DFT results

r²SCAN gives the point defect Ru_Al in AlN (aluminum nitride) (-2 charge state with 3 unpaired e⁻) a distance from Ru to N (the nearest N) of 2.16 Å, a stretching force constant between Ru and N (the nearest N) of 5.6 eV/Å², a distance from Ru to N (the 2nd to 4th nearest N) of 2.22 Å and a stretching force constant between Ru and N (the 2nd to 4th nearest N) of 5.2 eV/Å².
RPBE//rev-vdW-DF2 predicts that the reaction Si3H8* → SiH3SiHSiH3* + H* on Si-terminated PtSi(011) (axes b < a < c) precovered with 3.8 CH3 per nm² (1.58 nm² cell) (remark: the reactant is unbound in this method, so this means little) has an activation barrier from the adsorbed reactant of 0.35 eV.